Calculated properties

Crystal  Case  Method  Remark  Quadrupole coupling eQVzz/h of ¹⁴N [MHz]
beta-trisilicon tetranitride  C-C pair (C_{Si}–C_{N}), charge 0, spin 1/2, on the N site with 3 Si at a mean 1.73 Å, about Cs symmetry, nucleus: N with 1 C at 1.53 Å and 2 Si at 1.77 Å, 2.51 Å from the atom with the most spin, mean of 2 alike  r²SCAN on HSE06 geometries  the sign means little, as η is near 1  -3.96